Computed values

| crystal | theory | remark | adatom adsorption energy E_ads (gas-phase atom as zero, negative if bound) [eV] |
|---|---|---|---|
| single O adatom on bare CoSi2(111), ending in a Si-Co-Si trilayer | RPBE | not checked against measurements | -5.054 |
| single P adatom on uncoated AlN(10-10) | DFT (PBEsol) | not checked against measurements | -3.091 |
| a single Au adatom on monolayer 1T-SnS2 | r²SCAN+rVV10 | this method missed its lab check on metal adatoms; may depend on the cell and k-mesh | -1.916 |
| single Co atom adsorbed on Pt(111) at a biaxial strain of −1.5% | RPBE | the same calculation in r2SCAN+rVV10 missed its lab check on metal adatoms | -3.333 |
| niobium adatom on nickel (100) | RPBE | the same calculation in r2SCAN+rVV10 missed its lab check on metal adatoms | -5.634 |
| tungsten adatom on silver (110) | r²SCAN+rVV10 | this method missed its lab check on metal adatoms; the adatom is metastable, as it's lower once it enters or rearranges the surface | -3.106 |
| gallium adatom on palladium (111) | r²SCAN+rVV10 | this method missed its lab check on metal adatoms; the slab's magnetism may be an artefact | -4.371 |
| copper adatom on zinc (0001) | r²SCAN+rVV10 | this method missed its lab check on metal adatoms | -2.235 |
| single Cu adatom on Al(111) with W in a quarter of its top layer | DFT (PBEsol) | the same calculation in r2SCAN+rVV10 missed its lab check on metal adatoms; the adatom is metastable, as it's lower once it enters or rearranges the surface; the added element's arrangement is assumed | -3.306 |
| a single Rh adatom on Hf(0001) | DFT (PBEsol) | the same calculation in r2SCAN+rVV10 missed its lab check on metal adatoms | -7.661 |
| single Na_ad on clean NiSi(010) (standard Pnma setting, b shorter than a and c) | RPBE | the same calculation in r2SCAN+rVV10 missed its lab check on metal adatoms; the thin slab distorts; the surface is metastable, as it has a lower form | -1.967 |
| a single O adatom on bare wurtzite ZnO(10-10) | DFT (PBEsol) | not checked against measurements | -2.377 |
| individual V atom on the (0001) surface of Ru | DFT (PBEsol) | the same calculation in r2SCAN+rVV10 missed its lab check on metal adatoms | -5.944 |
| sulfur adatom on zirconium (0001) | DFT (PBEsol) | not checked against measurements | -7.003 |
| single Sn adatom on uncoated ZrN(100) | RPBE | the same calculation in r2SCAN+rVV10 missed its lab check on metal adatoms; the program warned about an electronic state | -2.870 |
| a single C adatom on monolayer MoTe2 | rev-vdW-DF2 | not checked against measurements; the adatom is metastable, as it's lower once it enters or rearranges the surface | -3.376 |
| antimony adatom on rhenium (0001) | DFT (PBEsol) | not checked against measurements | -4.457 |
| a single Co adatom on monolayer 1T-HfSe2 | rev-vdW-DF2 | the same calculation in r2SCAN+rVV10 missed its lab check on metal adatoms; functionals disagree on its spin | -3.783 |
| Ag adatom on single-layer 1T-PtS2 | HSE06+D3(BJ)//r²SCAN+rVV10 | the same calculation in r2SCAN+rVV10 missed its lab check on metal adatoms | -1.243 |
| one nickel atom adsorbed on the bare (0001) face of β-phase Si3N4 | r²SCAN+rVV10 | this method missed its lab check on metal adatoms; functionals disagree on its spin; the surface is metastable, as it has a lower form | -4.461 |
| magnesium adatom on iridium (100) | RPBE | the same calculation in r2SCAN+rVV10 missed its lab check on metal adatoms | -2.985 |
| a single Y adatom on Au(111) | RPBE | the same calculation in r2SCAN+rVV10 missed its lab check on metal adatoms | -4.134 |
| sulfur adatom on tungsten (211) | DFT (PBEsol) | not checked against measurements | -6.432 |
| a single Ge adatom on bare InP(110) | r²SCAN+rVV10 | not checked against measurements | -2.594 |
| a single Y adatom on Rh(110) | RPBE | the same calculation in r2SCAN+rVV10 missed its lab check on metal adatoms | -6.025 |
| single W adatom on Cu(111) with Pb in a quarter of its top layer | RPBE | the same calculation in r2SCAN+rVV10 missed its lab check on metal adatoms; the adatom is metastable, as it's lower once it enters or rearranges the surface; functionals disagree on its spin; the added element's arrangement is assumed | -3.328 |
| one Pd atom adsorbed on the (111) face of TiN terminated by NH in place of every atom of the next N plane | RPBE | the same calculation in r2SCAN+rVV10 missed its lab check on metal adatoms; an idealized termination | -0.524 |
| isolated Pd atom on 2×1-reconstructed Si(100) with each dimer atom capped by one H | rev-vdW-DF2 | the same calculation in r2SCAN+rVV10 missed its lab check on metal adatoms; the adatom is metastable, as it's lower once it enters or rearranges the surface | -3.138 |
| a single W adatom on Mo(110) with Ti in a quarter of its top layer | r²SCAN+rVV10 | this method missed its lab check on metal adatoms; the added element's arrangement is assumed | -6.484 |
| phosphorus adatom on niobium (110) | r²SCAN+rVV10 | not checked against measurements | -5.797 |
| a single Sn adatom on monolayer 1T-PtSe2 | DFT (PBEsol) | the same calculation in r2SCAN+rVV10 missed its lab check on metal adatoms | -1.983 |
| single Ga adatom on 1L-WS2 | r²SCAN+rVV10 | this method missed its lab check on metal adatoms | -0.987 |